DFT results

Within CHGNet 0.3.0 (machine-learned potential), a two-dimensional structure of C (carbon) (+4% uniaxial strain in its plane, at right angles to a shortest lattice vector, other dimensions held) is found to have a lowest zone-centre optic mode frequency (negative when imaginary) of 497.2 1/cm. WN (tungsten mononitride) in No. 225 was studied in SCAN, where its calculated bandgap equals 0.0 eV. HfZrO₄ (HZO) in No. 7 (+3% biaxial strain in the (001) plane, other dimensions held) was studied in HSE06@PBE, where its calculated bandgap equals 5.7 eV. Within PBEsol, HfZr₃O₈ in No. 15 (remark: doubtful) is found to have a reciprocal of the direction-averaged inverse hole effective mass of 1.619 m0.